Simulation summary

[DD-PBE0] hole-induced peroxide defect (self-trapped holes, net charge +2) in amorphous In-Ga-Zn oxide of atomic ratio In:Ga:Zn = 3:1:1, on atoms within a few Å of an O site at the top of the valence band, originally bonded to Ga at 1.83 Å, Zn at 2.03 Å, In at 2.10 Å (remark: a learned potential made the glass; not checked against measurements, and a related check on crystals missed; one site in one model): transition level below conduction band (+2/0) = 1.86 eV, transition level above valence band (+2/0) = 1.14 eV
[r2SCAN ΔSCF on HSE06 geometries] SiO₂-on-Si(001) system compressed by 1.5% along both in-plane axes, O atom (bonded to 2 Si at 1.63 to 1.64 Å with an angle of 141°; 0.4 Å into the Si from the interface) in a stack (remark: atoms' shifts narrowly missed their lab check; one small model of the interface; includes this model's interface dipole): core-level O 1s binding-energy shift (relative to the mean line inside the amorphous SiO2) = -1.46 eV
[DFT (r2SCAN)] cation-deficient wurtzite GaN with 4.17% of cation sites vacant to compensate Ge on 12.5% of cation sites, stress-free, one quasi-random Ga40Ge6N48 cell, lowest unconstrained path found for polarization reversal in 48 formula units (remark: not checked against measurements): switching barrier = 102.6 meV per formula unit
[ωB97M-V//r2SCAN+rVV10] a-TiO₂ (4.1 OH/nm²), HfCl4 adsorbed on a full inhibitor layer of trimethoxy(propyl)silane (bound by Si(nPr)(OMe)3 + H* → SiC5H13O2* + CH4O; 2.0 per nm²), 1.46 nm² cell (remark: not checked against measurements; it binds more strongly between the inhibitors; one patch of a glass that a learned potential made): molecular adsorption energy (negative if bound) = -1.67 eV
[r2SCAN+rVV10] hydrogenated amorphous silicon carbon nitride (SiCN:H) with 39 at.% H (model composition Si₃₆N₂₂C₂₈H₅₄), reaction Si-CH3 + HCl → Si-Cl + CH4 of one molecule with one Si-CH3 bond, at one 1.87 Å bond picked for a low transition state, with the attacked Si bonded to 1 N and 3 C, and the leaving C to 3 H and 1 Si at angles of 111°, 111° and 112° to the bond, in the product (remark: the glass is a bond-switching model): distance from the attacked Si to the molecule's Cl = 2.10 Å
[B2GP-PLYP-D3(BJ)//ωB97X-D3(BJ)] SnCl₂(NH₂)⁻ formation by electron attachment to gas-phase SnCl₃(NH₂) with loss of a neutral chlorine atom (remark: not checked against measurements): thermochemical threshold energy at 0 K = 0.11 eV
[DFT (PBEsol)] undoped tetragonal Hf₀.₅Zr₀.₅O₂ (P42/nmc) with charge-uncompensated vacancies on 1.56% of O sites, clamped to the polar phase's (111) plane at -2% biaxial strain, in its own lowest orientation, one quasi-random Hf16Zr16O63 cell (remark: not checked against measurements; the tetragonal cell is distorted, and is tetragonal only on average): mean optical permittivity = 5.41
[r2SCAN+rVV10] α-cristobalite SiO₂ cut along the (101) plane and hydroxylated to 4.9 Q³ Si–OH groups per nm², etch step (*O)SiF3 + HF(g) → *OH + SiF4(g) (HF breaking the last Si-O back bond), 1.63 nm² cell (remark: this method missed its lab check on barriers): activation barrier (from the adsorbed state) = 1.19 eV, transition-state energy (relative to the separated reactants) = 0.55 eV, reverse barrier (from the adsorbed products) = 0.93 eV
[PBE0-D3(BJ)] gas-phase reaction TaH(NMe2)4 → Ta(NMe2)3 + HNMe2: magnitude of the transition state's imaginary frequency = 856 cm-1, Ta-H distance in the transition state (breaking bond) = 1.948 Å, Ta-N distance in the transition state (breaking bond) = 2.160 Å, N-H distance in the transition state (forming bond) = 1.219 Å
[rev-vdW-DF2] Si-terminated NbSi₂(10-12) with an adsorbed C atom: net Bader charge on the adsorbate = -2.29 e, work function change on adsorption (one adsorbate per 1.53 nm²) = -0.09 eV, highest harmonic wavenumber of the adsorbate = 599 cm-1
[HISS] O-vacancy defect near the interface of an amorphous HfO₂ film on amorphous InGa₃Zn₂O₈, 4.1 Å into the amorphous InGa3Zn2O8 from interface 1, at a site bonded to 1 Ga + 2 In (remark: one site in one model; the glass itself may hold the carrier; a nearby site is lower; a lower structure may be missing; the same calculation in HSE06 missed its lab check): transition level above valence band of amorphous InGa3Zn2O8 (+2/0) = 3.64 eV
[HSE06-D3(BJ)//r2SCAN+rVV10 with a ωB97M-V cluster correction] Cl-terminated Si(001)-(2×1) except at the reaction site, reaction SbCl3(g) → SbCl2* + Cl* (dissociative adsorption) at the two atoms of one dimer (bare Si and bare Si), 2.36 nm² cell (remark: not checked against measurements): adsorption energy before reaction (negative if bound) = -0.54 eV, reaction energy (from the separated reactants to the product) = -2.82 eV
[transition-state theory on CCSD(T)//PBE0-D3(BJ) with Lindemann falloff] gas-phase reaction Al(iPr-amd)(CH3)2 → Al(CH3CH(CH2)NC(CH3)NCH(CH3)CH3)(CH3) + CH4, iPr-amd: N,N'-diisopropylacetamidinate (remark: the same calculation in ωB97M-V missed its lab check on main-group rates): log10 of the rate constant in s⁻¹ (300 °C, in 100 Pa of N2) = -13.8
[DD-PBE0 on HSE06 geometries] monoclinic HfO₂ (space group No. 14), interstitial B (Bᵢ), charge 0, spin 1/2, about C1 symmetry, nucleus: Hf with 7 O at 2.10 to 2.21 Å and 1 B at 2.36 Å, 2.36 Å from the atom with the most spin (remark: hardly checked against measurements for such a metal; this charge is never the stable one; the orbital term is left out, and may be large; the isotropic part lacks core polarization): isotropic ¹⁷⁷Hf hyperfine coupling a = -18.9 MHz, axial ¹⁷⁷Hf hyperfine coupling b (A∥ = a + 2b) = 9.11 MHz
[r2SCAN+rVV10 on rescaled rev-vdW-DF2 geometries] inward diffusion of O at the Al-terminated Al3Ti(110) surface, the most weakly bound atom of an adsorbed layer of 5.7 O atoms/nm² (4 per cell), with the others left on the surface, from its most stable site on the surface to that up to 2.15 Å deep (remark: not checked against measurements; metastable, as a structure with another adatom moved lies lower; the saddle leads to a state with another adatom moved): overall barrier (without zero-point energy) = 0.76 eV
[LC-ωPBE-D3(BJ)/SMD//B3LYP-D4] aqueous Si(OH)₃-OSiH₃ + HF reaction (Si–O cleavage, SiO₂ cluster model), 2 further explicit waters, etchant at 1 mol/L, associative path (remark: this method missed its lab check): Gibbs energy of the reactant complex relative to the separated reactants (25 °C) = 22.0 kJ/mol, Gibbs energy of the first transition state relative to the separated reactants (Si-F forms and 2 H transfers, 25 °C) = 67.0 kJ/mol, Gibbs energy of the first intermediate relative to the separated reactants (adduct, 25 °C) = 54.1 kJ/mol, Gibbs energy of the second intermediate relative to the separated reactants (adduct, 25 °C) = 44.6 kJ/mol, Gibbs energy of the product complex relative to the separated reactants (25 °C) = 20.7 kJ/mol
[binary-encounter-Bethe (BEB) theory on Hartree-Fock orbitals with an ωB97M-V threshold] gaseous CoCp(CO)(PH3), name: carbonyl(cyclopentadienyl)(phosphine)cobalt (remark: not checked against measurements; its ionization threshold is unsure; Hartree-Fock's electronic state may differ from DFT's): peak total electron-impact ionization cross section = 20.4 Å², electron energy at the peak of the ionization cross section = 83 eV
[RPBE//rev-vdW-DF2] the reaction H2O* + O* → 2 OH* on Al-terminated RuAl(100) precovered with 20.5 O per nm², 1.07 nm² cell (remark: not checked against measurements; the surface itself rearranges; an adsorbed state may be short-lived; the layer rearranges into a higher form than its reference, and a lower one may exist; the layer has a lower arrangement that the search missed; may include a further rebuilding of the surface): reaction energy (each species adsorbed separately) = -2.29 eV
[RPBE] C54 TiSi₂, substitutional Pd impurity at the Ti site (Pd(Ti)) (remark: not checked against measurements): relaxation volume = -0.1 Å³, slope of the formation energy with tensile biaxial strain in the (001) plane = 6 meV/%, slope of the formation energy with tensile strain under uniaxial stress along [100] = 25 meV/%
[TASK] HfO₂/SiO₂ stack on a (110)-oriented silicon substrate, with SiO₂ next to the silicon, interface 1, the upper (110) face of Si against SiO2 (remark: one small model of the interface; the same calculation in HSE06 missed its lab check): valence band offset (VBM of Si less that of amorphous SiO2) = 3.36 eV, conduction band offset (CBM of amorphous SiO2 less that of Si) = 4.13 eV
[DFT (PBEsol)] cubic ScAl₃ (space group No. 221), nitrogen atoms inserted at random interstitial positions, 12.0 per 100 lattice sites: root-mean-square displacement of the atoms from their lattice sites = 0.09 Å, largest principal strain against the perfect crystal at equal volume (in any cell, uncertain by up to 2 points) = 0.7 %, mean number of Al neighbors of an interstitial = 4, mean number of Sc neighbors of an interstitial = 2
[r2SCAN ΔSCF on r2SCAN+rVV10 geometries] clean Ru(0001) surface, Si atom (in C4H11OSi; bonded to O and 2 C, and to 2 Ru of the surface) of reacted SiMe3(OEt) (split into C4H11OSi (on Ru) and CH3 (on Ru)), coverage 0.99 per nm² (remark: its lab check passed, but had no case like this; other products may be lower): core-level Si 2p3/2 binding energy (from the Fermi level, calibrated to one measured line) = 99.87 eV
[HSE06//r2SCAN+rVV10] initially bare diamond(100), with symmetric dimers (2×1), after adsorbing 4.0 O per nm², removal of one surface atom as CO2(g), 1.01 nm² cell (remark: not checked against measurements; a rebuilt layer, which a real surface needn't reach; an upper bound; r2SCAN+rVV10's magnetism here may be an artefact): removal energy (at the easiest site found, with any ligands taken from the surface) = 1.43 eV
[r2SCAN+rVV10//rev-vdW-DF2] HCl adsorbed on Si-terminated ZrSi2(021) (axes c < a < b) (remark: the same calculation in rev-vdW-DF2 missed its lab check on binding energies; some starts fell apart, so it may be short-lived): harmonic free energy of adsorption at 10 Pa (200 °C) = 0.79 eV, harmonic free energy of adsorption at 10 Pa (300 °C) = 1.00 eV, harmonic free energy of adsorption at 10 Pa (400 °C) = 1.20 eV